DFT results

- missing O atom with N added, near the boundary of amorphous Al2O3 on amorphous InGaZnO4, 6.4 Å into the amorphous InGaZnO4 from interface 1: HISS (remark: one site in one model; not checked against measurements) N binding energy at fixed charge state q = 0 (free-atom reference, positive = bound) 3.17 eV, nitrogen binding energy (positive when bound, relative to the free atom) for EF at the bottom of the conduction band of amorphous InGaZnO4 4.59 eV